formula & functional & remark & WF_eff [eV] \\
\hline
largely disordered Al$_{3}$Cd gate electrode on a-ZrO$_{2}$, with 4.5 O/nm² at the interface & r²SCAN & a learned potential made the glass; this method failed its lab check & 3.418 \\
crystalline NbRu gate electrode on a-ZrO$_{2}$, with 4.5 O/nm² at the interface & r²SCAN & a learned potential made the glass; this method failed its lab check & 4.228 \\